DFT-PBEsol gives In-doped wurtzite AlN with In on 16.7% of cation sites, filling adjacent (0001) planes one after another (stress-free, Al40In8N48 cell, single domain) (remark: not checked against measurements) a piezoelectric coefficient e33 of 1.35 C m⁻², a piezoelectric coefficient e31 of -0.58 C m⁻², a piezoelectric coefficient e15 of -0.39 C m⁻² and a clamped-film piezoelectric coefficient e31,f of -0.99 C m⁻².
HSE06-D3(BJ)//r2SCAN+rVV10 gives the ligand transfer F* + Hhfac → hfac* + HF, which hands hfac to the added Zr atom (originally bonded to 6 F) on β-ZrF4(100) with one added ZrF4 unit (1.54 nm² cell) (remark: r2SCAN+rVV10 missed its lab check on barriers; a lower path may exist; includes a rearrangement after desorption; the saddle may be that of another motion) a highest overall barrier between any state and a later state, with the desorption step counted of 1.04 eV.
r2SCAN + T-matrix and Boltzmann transport predicts that an As_{Ge} center in diamond-cubic germanium (charge +1, no free-carrier scattering, 1e20 defects/cm³) (remark: this method missed its lab check on dopants that give free carriers) has an average phonon-defect scattering rate at 0.5 THz due to force-constant changes only of 0.00063 ns⁻¹, an average phonon-defect scattering rate at 1 THz due to force-constant changes only of 0.014 ns⁻¹, an average phonon-defect scattering rate at 1.5 THz due to force-constant changes only of 0.11 ns⁻¹, an average phonon-defect scattering rate at 2 THz due to force-constant changes only of 1.7 ns⁻¹, an average phonon-defect scattering rate at 3 THz due to force-constant changes only of 3.0 ns⁻¹ and an average phonon-defect scattering rate at 4 THz due to force-constant changes only of 0.98 ns⁻¹.
RPBE + a Boltzmann size-effect model gives AlB2-type scandium diboride (averaged over orientations, single crystal with fully diffuse surfaces) (remark: not checked against measurements; its bulk resistivity comes from a calculation that missed its lab check) a film resistivity ρ at t = 5 nm, T = 295 K of 18.0 uOhm cm, a film resistivity ρ at t = 10 nm, T = 295 K of 13.4 uOhm cm, a film resistivity ρ at t = 20 nm, T = 295 K of 10.9 uOhm cm and a film resistivity ρ at t = 50 nm, T = 295 K of 9.35 uOhm cm.
DFT-HSE06 gives Sr on La's site in hexagonal La2O3 [P-3m1] (in its lowest form at each charge) (remark: not checked against measurements) a relaxation volume at charge -1, Fermi level at the top of the valence band of 2.4 Å³, a charge-state -1 relaxation volume, Fermi level pinned to the conduction band edge of 1.6 Å³, a strain derivative of the defect formation energy, dE_f/dε, for biaxial tension in the (001) plane, q = -1, EF at the VBM of -48 meV/% and a strain coefficient of the formation energy for uniaxial stress along [100], tension positive, charge state q = -1, EF = VBM of -8 meV/%.
ωB97X-D3(BJ) gives gaseous ZrHCl⁺ (doublet, cation of: chlorohydridozirconium) a zero-point energy correction of 0.167 eV.
transition-state theory on r2SCAN+rVV10 predicts that the reaction Ru(acac)2(CO)2 → Ru(acac)(CO)2* + acac* (Ru(acac)2(CO)2 = bis(acetylacetonato)dicarbonylruthenium) at a full inhibitor layer of (dimethylamino)trimethylsilane (bound by SiMe3(NMe2) → SiC5H14N* + ½ H2; 1.9 per nm²) on pristine Ru(0001) (1.57 nm² cell, gas at 10 Pa) (remark: not checked against measurements; from a constrained structure, not a true saddle; the inhibitors move aside, over an unknown barrier; the product can fall back, so it assumes a further step that takes 1 s; with estimated vibrations) has a log10(r_net / s⁻¹) per site at 150 °C, competing reactions neglected of -8.5, a log10(r_net / s⁻¹) per site at 250 °C, competing reactions neglected of -7.5 and a log10(r_net / s⁻¹) per site at 350 °C, competing reactions neglected of -8.8.
detailed balance with unit sticking on r2SCAN+rVV10//rev-vdW-DF2 gives Ti(CH3)Cl3/γ-TiAl(110) (Al-terminated) (remark: the same calculation in rev-vdW-DF2 missed its lab check on binding energies; the slab's lower magnetic state isn't used) a log₁₀ of the desorption rate coefficient in s⁻¹ at 200 °C of -7.2, a log₁₀ of the desorption rate coefficient in s⁻¹ at 300 °C of -2.7 and a log₁₀ of the desorption rate coefficient in s⁻¹ at 400 °C of 0.4.
HSE06-D3(BJ)//r2SCAN+rVV10 predicts that the etch step (*O)3Si(OH) + HF(g) + HF(g) → (*O)2SiF(OH) + *OH + HF(g) (HF breaking the Si-O back bond, with a second HF as the proton's relay) on α-cristobalite SiO2(101) with 4.9 single Si-OH groups per nm² (1.63 nm² cell) (remark: r2SCAN+rVV10 missed its lab check on barriers) has an energy barrier from the adsorbed state of 1.54 eV, a transition state energy with respect to the separated reactants of 0.26 eV and an Ea,rev (from the adsorbed products) of 0.75 eV.
TASK on r2SCAN geometries predicts that heavily germanium-doped β-Ga2O3 (C2/m) with dopants occupying 4.17% of the gallium sites (1.6×10²¹ atoms/cm³) (periodic array of neutral dopants, site beside 4 O, at the undoped r2SCAN lattice, site symmetry m, no spin-orbit coupling) (remark: not checked against measurements; another form is close in energy, and other methods may prefer it) has a height of the Fermi level above the conduction band bottom of 1.246 eV.
rev-vdW-DF2 on r2SCAN+rVV10 geometries gives one N2 molecule in Si42C10O64 model of amorphous silicon oxycarbide containing 9 at.% carbon and no hydrogen (at one cell's bottleneck, in a ring of 6 Si, 1 C and 5 O atoms, centred 1.73 Å from the nearest atom of the undisturbed glass, closest contact N to O 2.29 Å) (remark: not checked against measurements; the glass is a bond-switching model; for the intact gas, which may also react with the glass) a bottleneck energy of the easiest permeation path through the glass, relative to the permeant in vacuum of 2.89 eV and an activation energy for diffusion, from the most stable site to the top of the easiest path through the glass of 3.20 eV.
r2SCAN on r2SCAN+rVV10 geometries gives a C atom (bonded to 3 H and N; one of 4 alike) of gaseous bis(1-dimethylamino-2-methyl-2-propoxo)nickel (Ni(dmamp)2) (isolated molecule) a ground-state Bader charge of C of 0.28 e and a Bader charge of C with the core hole (hole charge included) of -0.77 e.